Calculated properties

According to DFT (r2SCAN), the neutral point defect Ru_Zr in Zr₂RuPd in P4/mmm (32-atom cell) has an average nearest-neighbor outward relaxation at the defect site of -0.034 angstrom and a largest displacement of a host atom of 0.348 angstrom.
At the DFT (r2SCAN) level, a neutral P vacancy (9-fold site) in ZrFe6P4 in P-6m2 (33-atom cell) (remark: doubtful) shows an average nearest-neighbor outward relaxation at the defect site of -0.171 angstrom and a largest displacement of a host atom of 0.279 angstrom.
At the DFT (r2SCAN) level, a neutral Au-on-Ir antisite in LaIrAuAl5 in Imm2 (32-atom cell) shows an average nearest-neighbor outward relaxation at the defect site of 0.073 angstrom and a largest displacement of a host atom of 0.114 angstrom.
According to hybrid DFT (HSE06), the neutral point defect Be_Te in BeZnTe₂ in P-4m2 (32-atom cell) has an average nearest-neighbor outward relaxation at the defect site of -0.201 angstrom and a largest displacement of a host atom of 0.585 angstrom.
At the DFT (r2SCAN) level, the neutral point defect V_Ir in W₂IrCo in P4/mmm (32-atom cell) shows an average nearest-neighbor outward relaxation at the defect site of -0.038 angstrom and a largest displacement of a host atom of 0.087 angstrom.
According to DFT (r2SCAN), the neutral point defect Co_V in VMnCo₄Ga₂ in R-3m (32-atom cell) (remark: doubtful) has an average nearest-neighbor outward relaxation at the defect site of -0.009 angstrom and a largest displacement of a host atom of 0.011 angstrom.
According to DFT (r2SCAN), the neutral point defect Va_Mo (site 2 of 6) in HfVMo₁₄ in Cmmm (32-atom cell) has an average nearest-neighbor outward relaxation at the defect site of -0.021 angstrom and a largest displacement of a host atom of 0.036 angstrom.
At the DFT (r2SCAN) level, the neutral point defect V_Ge (10-fold site) in LaGe₅ in Immm (24-atom cell) shows an average nearest-neighbor outward relaxation at the defect site of 0.019 angstrom and a largest displacement of a host atom of 0.063 angstrom.
According to DFT (r2SCAN), the neutral point defect V_Cs in Cs₂Hg₃I₈ in Cm (26-atom cell) has an average nearest-neighbor outward relaxation at the defect site of 0.043 angstrom and a largest displacement of a host atom of 0.274 angstrom.
According to DFT (r2SCAN), the neutral point defect V_Au in Ni₂AuCu in I-4m2 (32-atom cell) has an average nearest-neighbor outward relaxation at the defect site of -0.094 angstrom and a largest displacement of a host atom of 0.107 angstrom.
At the DFT (r2SCAN) level, the neutral point defect V_Pt (site 4 of 4) in Ca₂HfPt₇P₃ in I-4m2 (26-atom cell) shows an average nearest-neighbor outward relaxation at the defect site of -0.030 angstrom and a largest displacement of a host atom of 0.072 angstrom.
According to DFT (r2SCAN), the neutral point defect V_Ca (7-fold site) in Ca₅InSi₂ in Fmmm (32-atom cell) has an average nearest-neighbor outward relaxation at the defect site of -0.023 angstrom and a largest displacement of a host atom of 0.325 angstrom.